Computed values

Q: What does r²SCAN give for C on N's site in BN (F-43m) (net spin 1 μB at charge 0 and 0 μB at charge -1) (remark: from an extrapolated curve; such values missed their lab check)?
A: The relaxation energy in charge state 0, from the equilibrium geometry of charge state -1 is 0.45 eV and the Huang–Rhys factor S for relaxation in charge state 0 from the geometry of charge state -1 is 4.1.

Task: estimate the DD-r2SCAN result for the Vac_{Ge}–Si_{Ge} complex in diamond-cubic germanium (net spin 1 μB at charge -1 and 2 μB at charge -2) (remark: the spin is unsure; the pair isn't bound at some charges; such values missed their lab check).
Answer: relaxation energy in charge state -1, from the equilibrium geometry of charge state -2 0.02 eV, Huang–Rhys factor S for relaxation in charge state -1 from the geometry of charge state -2 3.2, effective vibrational quantum ħΩ at charge -1 along the generalized coordinate Q between charge states -1 and -2 8 meV, relaxation energy in charge state -2, from the equilibrium geometry of charge state -1 0.04 eV, Huang–Rhys factor S for relaxation in charge state -2 from the geometry of charge state -1 4.7 and effective vibrational quantum ħΩ at charge -2 along the generalized coordinate Q between charge states -1 and -2 9 meV

Q: What does DD-r2SCAN give for a Na_{Ga} center in beta-gallium sesquioxide (on the Ga site with 6 O neighbours at a mean 2.00 Å, net spin 1 μB at charge -1 and 0 μB at charge -2) (remark: such values missed their lab check)?
A: The relaxation energy in charge state -1, from the equilibrium geometry of charge state -2 is 1.27 eV, the Huang–Rhys factor S for relaxation in charge state -1 from the geometry of charge state -2 is 34, the effective vibrational quantum ħΩ at charge -1 along the generalized coordinate Q between charge states -1 and -2 is 32 meV, the relaxation energy in charge state -2, from the equilibrium geometry of charge state -1 is 1.42 eV, the Huang–Rhys factor S for relaxation in charge state -2 from the geometry of charge state -1 is 34 and the effective vibrational quantum ħΩ at charge -2 along the generalized coordinate Q between charge states -1 and -2 is 37 meV.

Q: What does HSE06 give for a Mg_{Al} center in α-aluminum(III) oxide (net spin 1 μB at charge 0 and 0 μB at charge -1) (remark: from an extrapolated curve; such values missed their lab check)?
A: The relaxation energy in charge state 0, from the equilibrium geometry of charge state -1 is 1.20 eV and the Huang–Rhys factor S for relaxation in charge state 0 from the geometry of charge state -1 is 19.

Task: estimate the HSE06 result for the Vac_{Zn}–Ag_{Zn} complex in wurtzite zinc monoxide (P63mc, no. 186) (net spin 1 μB at charge -2 and 0 μB at charge -3) (remark: the pair isn't bound at some charges; such values missed their lab check).
Answer: relaxation energy in charge state -2, from the equilibrium geometry of charge state -3 1.04 eV, Huang–Rhys factor S for relaxation in charge state -2 from the geometry of charge state -3 48, effective vibrational quantum ħΩ at charge -2 along the generalized coordinate Q between charge states -2 and -3 18 meV, relaxation energy in charge state -3, from the equilibrium geometry of charge state -2 0.95 eV, Huang–Rhys factor S for relaxation in charge state -3 from the geometry of charge state -2 35 and effective vibrational quantum ħΩ at charge -3 along the generalized coordinate Q between charge states -2 and -3 23 meV

Q: What does HSE06 give for Si on Hf's site next to Si on Hf's site in monoclinic HfO2 (P21/c) (net spin 1 μB at charge -1 and 0 μB at charge -2) (remark: one charge is never the lowest (negative U); such values missed their lab check)?
A: The relaxation energy in charge state -1, from the equilibrium geometry of charge state -2 is 1.30 eV, the Huang–Rhys factor S for relaxation in charge state -1 from the geometry of charge state -2 is 27, the effective vibrational quantum ħΩ at charge -1 along the generalized coordinate Q between charge states -1 and -2 is 42 meV, the relaxation energy in charge state -2, from the equilibrium geometry of charge state -1 is 1.15 eV, the Huang–Rhys factor S for relaxation in charge state -2 from the geometry of charge state -1 is 25 and the effective vibrational quantum ħΩ at charge -2 along the generalized coordinate Q between charge states -1 and -2 is 39 meV.

Q: What does r²SCAN give for Pt on Si's site next to interstitial C in diamond cubic Si (Fd-3m) (net spin 0 μB at charge 0 and 1 μB at charge -1, in a metastable form at charge -1) (remark: the same atoms are lower as another defect; the spin is unsure; such values missed their lab check)?
A: The relaxation energy in charge state 0, from the equilibrium geometry of charge state -1 is 0.05 eV, the Huang–Rhys factor S for relaxation in charge state 0 from the geometry of charge state -1 is 2.2, the effective vibrational quantum ħΩ at charge 0 along the generalized coordinate Q between charge states 0 and -1 is 21 meV, the relaxation energy in charge state -1, from the equilibrium geometry of charge state 0 is 0.05 eV, the Huang–Rhys factor S for relaxation in charge state -1 from the geometry of charge state 0 is 2.2 and the effective vibrational quantum ħΩ at charge -1 along the generalized coordinate Q between charge states 0 and -1 is 22 meV.

Q: What does HSE06 give for the Vac_{Ga}–Be_{Ga} complex in wurtzite gallium mononitride (P63mc, no. 186) (net spin 1 μB at charge +1 and 0 μB at charge 0, in a metastable form at charge 0) (remark: the same atoms are lower as another defect; such values missed their lab check)?
A: The relaxation energy in charge state +1, from the equilibrium geometry of charge state 0 is 0.68 eV, the Huang–Rhys factor S for relaxation in charge state +1 from the geometry of charge state 0 is 15, the effective vibrational quantum ħΩ at charge +1 along the generalized coordinate Q between charge states +1 and 0 is 41 meV, the relaxation energy in charge state 0, from the equilibrium geometry of charge state +1 is 0.70 eV, the Huang–Rhys factor S for relaxation in charge state 0 from the geometry of charge state +1 is 15 and the effective vibrational quantum ħΩ at charge 0 along the generalized coordinate Q between charge states +1 and 0 is 43 meV.

Task: estimate the DD-r2SCAN result for F on O's site next to a vacancy of O in alpha-quartz SiO2 (P3221) (net spin 0 μB at charge +3 and 1 μB at charge +2, in a metastable form at charge +2) (remark: one charge is never the lowest (negative U); the pair isn't bound at some charges; an unsure charge correction; from an extrapolated curve; such values missed their lab check).
Answer: relaxation energy in charge state +2, from the equilibrium geometry of charge state +3 4.48 eV

Task: estimate the HISS result for Ga on Si's site next to a vacancy of Si in 4H-SiC (P63mc) (on the hexagonal site of Si and the hexagonal site of Si, net spin 2 μB at charge -1 and 3 μB at charge -2) (remark: the same atoms are lower as another defect; the spin is unsure; may be a broken-symmetry spin state; the pair isn't bound at some charges; such values missed their lab check).
Answer: relaxation energy in charge state -1, from the equilibrium geometry of charge state -2 0.26 eV, Huang–Rhys factor S for relaxation in charge state -1 from the geometry of charge state -2 3.9, effective vibrational quantum ħΩ at charge -1 along the generalized coordinate Q between charge states -1 and -2 55 meV, relaxation energy in charge state -2, from the equilibrium geometry of charge state -1 0.26 eV, Huang–Rhys factor S for relaxation in charge state -2 from the geometry of charge state -1 3.9 and effective vibrational quantum ħΩ at charge -2 along the generalized coordinate Q between charge states -1 and -2 54 meV

Q: What does DD-r2SCAN give for a F_{O} center in disilicon dinitride oxide (Cmc21, no. 36) (net spin 0 μB at charge +1 and 1 μB at charge 0) (remark: one charge is never the lowest (negative U); such values missed their lab check)?
A: The relaxation energy in charge state +1, from the equilibrium geometry of charge state 0 is 2.70 eV.

Q: What does r²SCAN give for Sn on La's site in hexagonal La2O3 (P-3m1) (net spin 0 μB at charge +1 and 1 μB at charge 0, in a metastable form at charge +1) (remark: one charge is never the lowest (negative U); such values missed their lab check)?
A: The relaxation energy in charge state +1, from the equilibrium geometry of charge state 0 is 1.13 eV, the Huang–Rhys factor S for relaxation in charge state +1 from the geometry of charge state 0 is 37, the effective vibrational quantum ħΩ at charge +1 along the generalized coordinate Q between charge states +1 and 0 is 25 meV, the relaxation energy in charge state 0, from the equilibrium geometry of charge state +1 is 1.30 eV, the Huang–Rhys factor S for relaxation in charge state 0 from the geometry of charge state +1 is 41 and the effective vibrational quantum ħΩ at charge 0 along the generalized coordinate Q between charge states +1 and 0 is 27 meV.

Q: What does HSE06 give for Li on Zn's site next to N on O's site in InGaZnO4 (P2/m) (with its cations ordered, on the O site with 2 Ga + 2 Zn neighbours at a mean 2.03 Å, net spin 2 μB at charge +2 and 1 μB at charge +1, in a metastable form at charge +1) (remark: one charge is never the lowest (negative U); such values missed their lab check)?
A: The relaxation energy in charge state +2, from the equilibrium geometry of charge state +1 is 1.40 eV, the Huang–Rhys factor S for relaxation in charge state +2 from the geometry of charge state +1 is 57, the effective vibrational quantum ħΩ at charge +2 along the generalized coordinate Q between charge states +2 and +1 is 21 meV, the relaxation energy in charge state +1, from the equilibrium geometry of charge state +2 is 1.52 eV, the Huang–Rhys factor S for relaxation in charge state +1 from the geometry of charge state +2 is 47 and the effective vibrational quantum ħΩ at charge +1 along the generalized coordinate Q between charge states +2 and +1 is 29 meV.

Task: estimate the r²SCAN result for Sc on Ce's site in ceria (CeO2) (Fm-3m) (net spin 2 μB at charge +1 and 1 μB at charge 0) (remark: the same atoms are lower as another defect; from an extrapolated curve; such values missed their lab check).
Answer: relaxation energy in charge state +1, from the equilibrium geometry of charge state 0 0.70 eV and Huang–Rhys factor S for relaxation in charge state +1 from the geometry of charge state 0 23

Q: What does DD-r2SCAN give for a Fe_{Sn} center in rutile tin(IV) oxide (net spin 4 μB at charge 0 and 5 μB at charge -1) (remark: such values missed their lab check)?
A: The relaxation energy in charge state 0, from the equilibrium geometry of charge state -1 is 0.79 eV, the Huang–Rhys factor S for relaxation in charge state 0 from the geometry of charge state -1 is 15, the effective vibrational quantum ħΩ at charge 0 along the generalized coordinate Q between charge states 0 and -1 is 44 meV, the relaxation energy in charge state -1, from the equilibrium geometry of charge state 0 is 1.01 eV, the Huang–Rhys factor S for relaxation in charge state -1 from the geometry of charge state 0 is 18 and the effective vibrational quantum ħΩ at charge -1 along the generalized coordinate Q between charge states 0 and -1 is 49 meV.

Task: estimate the HSE06 result for an Os_{Ga} center in zinc-blende gallium monophosphide (net spin 0 μB at charge +1 and 1 μB at charge 0) (remark: such values missed their lab check).
Answer: relaxation energy in charge state +1, from the equilibrium geometry of charge state 0 0.20 eV, Huang–Rhys factor S for relaxation in charge state +1 from the geometry of charge state 0 10, effective vibrational quantum ħΩ at charge +1 along the generalized coordinate Q between charge states +1 and 0 17 meV, relaxation energy in charge state 0, from the equilibrium geometry of charge state +1 0.20 eV, Huang–Rhys factor S for relaxation in charge state 0 from the geometry of charge state +1 10 and effective vibrational quantum ħΩ at charge 0 along the generalized coordinate Q between charge states +1 and 0 18 meV

Q: What does DD-r2SCAN give for the H_{i}–S_{As} complex in cubic gallium monoarsenide (net spin 0 μB at charge +2 and 1 μB at charge +1, in a metastable form at charge +2) (remark: one charge is never the lowest (negative U); the pair isn't bound at some charges; such values missed their lab check)?
A: The relaxation energy in charge state +2, from the equilibrium geometry of charge state +1 is 0.78 eV, the Huang–Rhys factor S for relaxation in charge state +2 from the geometry of charge state +1 is 26, the effective vibrational quantum ħΩ at charge +2 along the generalized coordinate Q between charge states +2 and +1 is 29 meV, the relaxation energy in charge state +1, from the equilibrium geometry of charge state +2 is 0.59 eV, the Huang–Rhys factor S for relaxation in charge state +1 from the geometry of charge state +2 is 23 and the effective vibrational quantum ħΩ at charge +1 along the generalized coordinate Q between charge states +2 and +1 is 25 meV.

Task: estimate the HISS result for interstitial O in monoclinic ZrO2 (P21/c) (net spin 0 μB at charge 0 and 1 μB at charge -1) (remark: a lower electronic state was found; one charge is never the lowest (negative U); such values missed their lab check).
Answer: relaxation energy in charge state 0, from the equilibrium geometry of charge state -1 3.47 eV

Q: What does r²SCAN give for the H_{i}–Vac_{O} complex in ordered Hf0.5Zr0.5O2 (Pc, no. 7) (on the O site with 1 Hf + 2 Zr neighbours at a mean 2.11 Å, net spin 0 μB at charge -1 and 1 μB at charge -2, in a metastable form at charge -1) (remark: such values missed their lab check)?
A: The relaxation energy in charge state -1, from the equilibrium geometry of charge state -2 is 0.92 eV, the Huang–Rhys factor S for relaxation in charge state -1 from the geometry of charge state -2 is 29, the effective vibrational quantum ħΩ at charge -1 along the generalized coordinate Q between charge states -1 and -2 is 24 meV and the effective vibrational quantum ħΩ at charge -2 along the generalized coordinate Q between charge states -1 and -2 is 24 meV.

Task: estimate the DD-r2SCAN result for a Vac_{O} center in rutile germanium(IV) oxide (P42/mnm, no. 136) (net spin 0 μB at charge +2 and 1 μB at charge +1) (remark: one charge is never the lowest (negative U); such values missed their lab check).
Answer: relaxation energy in charge state +2, from the equilibrium geometry of charge state +1 1.49 eV, Huang–Rhys factor S for relaxation in charge state +2 from the geometry of charge state +1 32, effective vibrational quantum ħΩ at charge +2 along the generalized coordinate Q between charge states +2 and +1 41 meV, effective vibrational quantum ħΩ at charge +1 along the generalized coordinate Q between charge states +2 and +1 45 meV and emission linewidth at 0 K for hole capture by the +1 charge state 0.66 eV

Task: estimate the HSE06 result for Hf on Si's site next to a vacancy of N in beta-Si3N4 (P63/m) (on the N site with 3 Si neighbours at a mean 1.73 Å, net spin 0 μB at charge -1 and 1 μB at charge -2, in a metastable form at charge -2) (remark: such values missed their lab check).
Answer: relaxation energy in charge state -1, from the equilibrium geometry of charge state -2 0.66 eV, Huang–Rhys factor S for relaxation in charge state -1 from the geometry of charge state -2 12, effective vibrational quantum ħΩ at charge -1 along the generalized coordinate Q between charge states -1 and -2 44 meV, relaxation energy in charge state -2, from the equilibrium geometry of charge state -1 0.64 eV, Huang–Rhys factor S for relaxation in charge state -2 from the geometry of charge state -1 11 and effective vibrational quantum ħΩ at charge -2 along the generalized coordinate Q between charge states -1 and -2 44 meV

Q: What does r²SCAN give for a N_{O} center in periclase (magnesium monoxide) (net spin 1 μB at charge +4 and 0 μB at charge +3) (remark: it has rearranged away from the named sites; the spin is unsure; an unsure charge correction; one charge would lose its carrier to a band; from an extrapolated curve; such values missed their lab check)?
A: The relaxation energy in charge state +4, from the equilibrium geometry of charge state +3 is 1.38 eV and the Huang–Rhys factor S for relaxation in charge state +4 from the geometry of charge state +3 is 20.

Task: estimate the HISS result for Ni on Ti's site in tetragonal SrTiO3 (I4/mcm) (net spin 0 μB at charge 0 and 1 μB at charge -1) (remark: one charge is never the lowest (negative U); depends on the cell's size; may include a distortion of the host itself; such values missed their lab check).
Answer: relaxation energy in charge state 0, from the equilibrium geometry of charge state -1 1.27 eV, Huang–Rhys factor S for relaxation in charge state 0 from the geometry of charge state -1 27, effective vibrational quantum ħΩ at charge 0 along the generalized coordinate Q between charge states 0 and -1 40 meV, relaxation energy in charge state -1, from the equilibrium geometry of charge state 0 1.41 eV, Huang–Rhys factor S for relaxation in charge state -1 from the geometry of charge state 0 27 and effective vibrational quantum ħΩ at charge -1 along the generalized coordinate Q between charge states 0 and -1 46 meV

Q: What does DD-r2SCAN give for a Vac_{Al} center in zinc-blende aluminium arsenide (net spin 3 μB at charge 0 and 2 μB at charge -1) (remark: the spin is unsure; such values missed their lab check)?
A: The relaxation energy in charge state 0, from the equilibrium geometry of charge state -1 is 0.26 eV, the Huang–Rhys factor S for relaxation in charge state 0 from the geometry of charge state -1 is 21, the effective vibrational quantum ħΩ at charge 0 along the generalized coordinate Q between charge states 0 and -1 is 11 meV, the relaxation energy in charge state -1, from the equilibrium geometry of charge state 0 is 0.33 eV, the Huang–Rhys factor S for relaxation in charge state -1 from the geometry of charge state 0 is 22 and the effective vibrational quantum ħΩ at charge -1 along the generalized coordinate Q between charge states 0 and -1 is 14 meV.

Q: What does HSE06 give for a Re_{Mo} center in 2H-moly disulfide (net spin 0 μB at charge +1 and 1 μB at charge 0) (remark: such values missed their lab check)?
A: The relaxation energy in charge state +1, from the equilibrium geometry of charge state 0 is 0.27 eV, the Huang–Rhys factor S for relaxation in charge state +1 from the geometry of charge state 0 is 14, the effective vibrational quantum ħΩ at charge +1 along the generalized coordinate Q between charge states +1 and 0 is 20 meV, the relaxation energy in charge state 0, from the equilibrium geometry of charge state +1 is 0.14 eV, the Huang–Rhys factor S for relaxation in charge state 0 from the geometry of charge state +1 is 7.9 and the effective vibrational quantum ħΩ at charge 0 along the generalized coordinate Q between charge states +1 and 0 is 18 meV.

Q: What does HSE06 give for a vacancy of Si in ZrSiO4 (I41/amd) (net spin 0 μB at charge -2 and 1 μB at charge -3, in a metastable form at charge -3) (remark: one charge is never the lowest (negative U); such values missed their lab check)?
A: The relaxation energy in charge state -2, from the equilibrium geometry of charge state -3 is 0.99 eV, the Huang–Rhys factor S for relaxation in charge state -2 from the geometry of charge state -3 is 24, the effective vibrational quantum ħΩ at charge -2 along the generalized coordinate Q between charge states -2 and -3 is 33 meV, the relaxation energy in charge state -3, from the equilibrium geometry of charge state -2 is 0.90 eV, the Huang–Rhys factor S for relaxation in charge state -3 from the geometry of charge state -2 is 23 and the effective vibrational quantum ħΩ at charge -3 along the generalized coordinate Q between charge states -2 and -3 is 30 meV.

Task: estimate the HSE06 result for vanadium at a substitutional site in diamond (carbon) (net spin 0 μB at charge +1 and 1 μB at charge 0) (remark: such values missed their lab check).
Answer: relaxation energy in charge state +1, from the equilibrium geometry of charge state 0 0.34 eV, Huang–Rhys factor S for relaxation in charge state +1 from the geometry of charge state 0 7.6, effective vibrational quantum ħΩ at charge +1 along the generalized coordinate Q between charge states +1 and 0 45 meV, relaxation energy in charge state 0, from the equilibrium geometry of charge state +1 0.78 eV, Huang–Rhys factor S for relaxation in charge state 0 from the geometry of charge state +1 23 and effective vibrational quantum ħΩ at charge 0 along the generalized coordinate Q between charge states +1 and 0 34 meV

Task: estimate the HSE06 result for a Te_{O} center in bixbyite diindium trioxide (net spin 1 μB at charge +5 and 0 μB at charge +4) (remark: one charge is never the lowest (negative U); it has rearranged away from the named sites; an unsure charge correction; such values missed their lab check).
Answer: relaxation energy in charge state +5, from the equilibrium geometry of charge state +4 0.86 eV, Huang–Rhys factor S for relaxation in charge state +5 from the geometry of charge state +4 28, effective vibrational quantum ħΩ at charge +5 along the generalized coordinate Q between charge states +5 and +4 26 meV, relaxation energy in charge state +4, from the equilibrium geometry of charge state +5 0.97 eV, Huang–Rhys factor S for relaxation in charge state +4 from the geometry of charge state +5 29 and effective vibrational quantum ħΩ at charge +4 along the generalized coordinate Q between charge states +5 and +4 28 meV

Q: What does r²SCAN give for the Vac_{Ge}–P_{Si} complex in zinc-blende Si0.5Ge0.5 (F-43m, no. 216) (an ordered alloy, net spin 0 μB at charge -1 and 1 μB at charge -2) (remark: the same atoms are lower as another defect; one charge would lose its carrier to a band; such values missed their lab check)?
A: The relaxation energy in charge state -1, from the equilibrium geometry of charge state -2 is 0.12 eV, the Huang–Rhys factor S for relaxation in charge state -1 from the geometry of charge state -2 is 8.2, the effective vibrational quantum ħΩ at charge -1 along the generalized coordinate Q between charge states -1 and -2 is 15 meV, the relaxation energy in charge state -2, from the equilibrium geometry of charge state -1 is 0.09 eV, the Huang–Rhys factor S for relaxation in charge state -2 from the geometry of charge state -1 is 7.7 and the effective vibrational quantum ħΩ at charge -2 along the generalized coordinate Q between charge states -1 and -2 is 12 meV.

Task: estimate the HSE06 result for the Vac_{Al}–C_{N} complex in wurtzite aluminium nitride (net spin 0 μB at charge -2 and 1 μB at charge -3, in a metastable form at charge -2) (remark: the pair isn't bound at some charges; such values missed their lab check).
Answer: relaxation energy in charge state -2, from the equilibrium geometry of charge state -3 0.62 eV, Huang–Rhys factor S for relaxation in charge state -2 from the geometry of charge state -3 11, effective vibrational quantum ħΩ at charge -2 along the generalized coordinate Q between charge states -2 and -3 45 meV, relaxation energy in charge state -3, from the equilibrium geometry of charge state -2 0.65 eV, Huang–Rhys factor S for relaxation in charge state -3 from the geometry of charge state -2 11 and effective vibrational quantum ħΩ at charge -3 along the generalized coordinate Q between charge states -2 and -3 46 meV

Q: What does HSE06 give for a Co_{Ti} center in rutile titanium(IV) oxide (P42/mnm, no. 136) (net spin 1 μB at charge 0 and 2 μB at charge -1, in a metastable form at charge -1) (remark: the same atoms are lower as another defect; a lower electronic state was found; depends on the cell's size; such values missed their lab check)?
A: The relaxation energy in charge state 0, from the equilibrium geometry of charge state -1 is 1.03 eV, the Huang–Rhys factor S for relaxation in charge state 0 from the geometry of charge state -1 is 35, the effective vibrational quantum ħΩ at charge 0 along the generalized coordinate Q between charge states 0 and -1 is 24 meV, the relaxation energy in charge state -1, from the equilibrium geometry of charge state 0 is 1.17 eV, the Huang–Rhys factor S for relaxation in charge state -1 from the geometry of charge state 0 is 37 and the effective vibrational quantum ħΩ at charge -1 along the generalized coordinate Q between charge states 0 and -1 is 27 meV.

Q: What does DD-r2SCAN give for C on S's site in 2H-WS2 (P63/mmc) (net spin 1 μB at charge -1 and 0 μB at charge -2) (remark: an unsure charge correction; such values missed their lab check)?
A: The relaxation energy in charge state -1, from the equilibrium geometry of charge state -2 is 0.11 eV, the Huang–Rhys factor S for relaxation in charge state -1 from the geometry of charge state -2 is 5.1, the effective vibrational quantum ħΩ at charge -1 along the generalized coordinate Q between charge states -1 and -2 is 21 meV, the relaxation energy in charge state -2, from the equilibrium geometry of charge state -1 is 0.12 eV, the Huang–Rhys factor S for relaxation in charge state -2 from the geometry of charge state -1 is 5.4 and the effective vibrational quantum ħΩ at charge -2 along the generalized coordinate Q between charge states -1 and -2 is 23 meV.